compound, symmetry, method, remark, result
La2CuFeO6, P21/c, r²SCAN, -, maximum local moment m_max 3.61 μB; magnetization 0.00 T; energy advantage of parallel spin alignment over the best alternative arrangement -63 meV per magnetic atom
Li2AgO2, Immm, r²SCAN, -, maximum local moment m_max 0.41 μB; magnetization 0.00 T; energy advantage of parallel spin alignment over the best alternative arrangement -13 meV per magnetic atom
discandium carbide, No. 186, r2SCAN+rVV10, -, maximum local moment m_max 0.06 μB; magnetization 0.00 T; absolute value of the spin polarization at E_F 30 %; energy advantage of parallel spin alignment over the best alternative arrangement 14 meV per magnetic atom
ZnNi(CN)2, No. 156, r²SCAN, the magnetic order is undecided, maximum local moment m_max 0.77 μB; magnetization 0.00 T; absolute value of the spin polarization at E_F 0.0 %; energy advantage of parallel spin alignment over the best alternative arrangement -3 meV per magnetic atom